First-principles data

- Na2SnCl6 [R3]: DFT-PBEsol largest longitudinal piezoelectric stress coefficient 0.16 C/m², largest coupling of a longitudinal thickness vibration 2.2 %, least principal strain coefficient in a field along the polar axis -2.7 pC/N, largest coupling of a shear thickness vibration 6.7 %, largest transverse coefficient e31,f of a clamped film 0.20 C/m², largest harvesting figure e31,f²/ε 0.7 GPa
- cubic intermetallic LiNi2Al [Fm-3m, #225]: DFT-r2SCAN density 5.64 g/cm³, energy above competing phases 20 meV/atom, cohesive energy 3.98 eV/atom, states at Fermi level 0.34 per eV per atom
- triclinic sodium titanium oxide (Na2TiO3) [P-1, #2]: DFT-r2SCAN calculated least direct gap 3.80 eV
- tetragonal silver oxide (Ag16O5) [P-42m, #111]: DFT-r2SCAN lowest plasma frequency of any direction 0.08 eV, highest plasma frequency of any direction 2.27 eV, root-mean-square Fermi velocity 6.48 10⁵ m/s, resistivity times mean free path 104.9 10⁻¹⁶ Ω m², resistivity times mean free path, along the best axis 70.0 10⁻¹⁶ Ω m², spin polarisation of the current, negative for the minority spin 0.0 %
- trigonal germanium(IV) oxide [P-31m, #162]: r2SCAN+rVV10 formation energy -1.7 eV/atom [experiment: GeO2 (hexagonal, P3121): formation enthalpy -537.6 kJ/mol, or -1.857 eV/atom]
- Ba2ThS6 [P42/nmc]: r2SCAN+rVV10 calculated Kane energy of the transition across the least direct gap 0.00 eV
- tetragonal barium rhodium silicide (BaRhSi3) [I4mm, #107]: DFT-r2SCAN calculated band gap 0.0 eV
- triclinic MgGa2Ge2O8 [P-1, #2]: DFT-r2SCAN volume 12 Å³/atom
- triclinic manganese fluoride (Mn2F5) [P-1, #2]: r2SCAN+U shear modulus 30 GPa, Young's modulus 78 GPa
- orthorhombic sodium cadmium arsenide (NaCdAs) [Pnma, #62]: DFT-HSE06 calculated least direct gap 0.19 eV, density 5.09 g/cm³
- Cu2ZnGeSe4 [I-4]: r2SCAN+rVV10 magnetic moment 0.0 μB/atom
- weberite-type Na2Te2O7: r2SCAN+rVV10 magnetic moment 0.0 μB/atom
- Nb4CoGe [I422]: DFT-r2SCAN magnetic moment 0.0 μB/atom
- hexagonal actinium arsenide (Ac3As) [P-6m2, #187]: DFT-r2SCAN magnetic moment 0.0 μB/atom
- orthorhombic Bi(NH2)S [Immm, #71]: G0W0 with spin-orbit coupling calculated band gap 1.2 eV
- tetragonal intermetallic MgIn2 [I4/mmm, #139]: DFT-PBEsol logarithmic mean energy of the phonons that couple 7.6 meV, London penetration depth without defects 28 nm, coherence length without defects 540 nm, spread of the superconducting gap over the Fermi surface 29 %, product of λ and the phonons' mean square energy 81 meV²